Computed values

Si(100)-(2×1), with one Cl on each dimer atom, Hf atom (bonded to 4 F, and to 2 Cl of the surface) of intact adsorbed HfF4, coverage 0.85 per nm²; r2SCAN on r2SCAN+rVV10 geometries (remark: at best metastable, as a reacted form is lower; less sure, as electrons probably drifted into a level that the hole pulls down); Bader charge of Hf with the core hole (hole charge included): 2.92 e; extra electrons in the adsorbate's Bader volumes with the core hole relative to the ground state (overestimate of charge transfer): 0.22
monoclinic hafnium oxide, O vacancy, charge +2, on the O site with 3 Hf at 2.04 to 2.14 Å, atom: Hf with 6 O at 2.02 to 2.19 Å, 2.3 Å from the defect; r²SCAN; net Bader charge on Hf in the ground state: 2.59 e; change in Hf Bader charge relative to the perfect crystal: -0.06 e